Calculated properties

Formula  Theory  Result  experiment
SrO (100) [Fm3̄m]/CaMg₂As₂ (0001) [P3̄m1], lattice match 2  r²SCAN+rVV10 with HSE06 band edges  Ev(SrO) - Ev(CaMg₂As₂) -3.31 eV; Ec(SrO) - Ec(CaMg₂As₂) -0.377 eV  -
KMgF₃ (100) [Pm3̄m]/BaCO₃ (101) [Pnma]  r²SCAN+rVV10 with HSE06 band edges  Ev(KMgF₃) - Ev(BaCO₃) -2.32 eV; Ec(KMgF₃) - Ec(BaCO₃) 1.22 eV  -
AlGaN₂ (100) [Pmc2₁] [wurtzite (11-20)]/HfZrO₄ (102̄) [P2₁] [ferroelectric hafnia (210)]  r²SCAN+rVV10 with HSE06 band edges  Ev(AlGaN₂) - Ev(HfZrO₄) 1.28 eV; Ec(AlGaN₂) - Ec(HfZrO₄) -0.0464 eV  -
HfO₂ (110) [Fm3̄m]/YF₃ (010) [Pnma]  r²SCAN+rVV10 with HSE06 band edges  Ev(HfO₂) - Ev(YF₃) 3.34 eV; Ec(HfO₂) - Ec(YF₃) -1.55 eV  -
PbF₂ (111) [Fm3̄m]/InP (111)B [F4̄3m], lattice match 2  r²SCAN+rVV10 with HSE06 band edges  Ev(PbF₂) - Ev(InP) -2.93 eV; Ec(PbF₂) - Ec(InP) 1.12 eV  -
KMgF₃ (100) [Pm3̄m]/Ga₂AsP (001) [P4̄m2] [zincblende (100)]  r²SCAN+rVV10 with HSE06 band edges  Ev(KMgF₃) - Ev(Ga₂AsP) -4.87 eV; Ec(KMgF₃) - Ec(Ga₂AsP) 3.17 eV  -
FeSi (100) [P2₁3]/BaO₂ (001) [I4/mmm]  r²SCAN+rVV10 with HSE06 band edges  Ev(FeSi) - Ev(BaO₂) 0.132 eV; Ec(FeSi) - Ec(BaO₂) -2.27 eV  -
TiO₂ (110) [P4₂/mnm]/CdTe (110) [F4̄3m]  r²SCAN+rVV10 with HSE06 band edges  Ev(TiO₂) - Ev(CdTe) -2.48 eV; Ec(TiO₂) - Ec(CdTe) -0.396 eV  the interface of TiO2 with CdTe: conduction band offset 0.7 eV (CdTe's edge is the higher, from measured band energies plus literature band gaps, XPS and UPS)